First-principles data

CoAuS2 in #166 by r2SCAN → second-order elastic constant C11 173 GPa, second-order elastic constant C12 56.4 GPa, second-order elastic constant C13 72.3 GPa, second-order elastic constant C33 366 GPa, second-order elastic constant C44 25.8 GPa, second-order elastic constant C14 -0.9 GPa
Cu4Zn4Ga in #139 by r2SCAN → ΔHf -0.05 eV atom⁻¹